formula	space group	case	method	workfunction [eV]
L10 CoPt	P4/mmm	(201) surface plane	DFT-r2SCAN	4.8
YZr$_2$N$_3$	P-3m1	(01-16) surface plane	DFT-PBEsol	2.2
Ti$_5$Si$_4$	Pnma	(301) surface plane	DFT-r2SCAN	3.9
HfMo	Pm-3m	(110) surface plane	DFT-r2SCAN	4.5
Ti$_4$NbN$_5$	C2/m	(101) surface plane	DFT-r2SCAN	2.8
Ti$_2$W$_3$Re$_2$Os	R-3m	(11-20) surface plane	DFT-r2SCAN	4.8
Bi$_3$S$_4$	R-3m	(0001) surface plane	r²SCAN+D4	4.8
AuZn$_2$	Pnma	(101) surface plane	DFT-r2SCAN	4.3
K$_2$H	P-3m1	(02-23) surface plane	DFT-r2SCAN	2.0
Sc3NiAl3Ge2	P-62m	(10-10) surface, no spin	DFT-r2SCAN	3.5
ZrNb$_2$C$_3$	P4/nmm	(111) surface plane	DFT-r2SCAN	3.3
Mg5HgSi	P4/mmm	(100) surface	DFT-r2SCAN	3.3
Zr$_2$N	P4$_2$/mnm	(201) surface plane	DFT-PBEsol	3.0
LiPtAl$_2$	Fm-3m	(221) surface plane	DFT-r2SCAN	3.8
HfTaP2	Imm2	(110) surface	DFT-r2SCAN	4.2
ScTaB4	P6/mmm	(11-24) surface	DFT-r2SCAN	3.9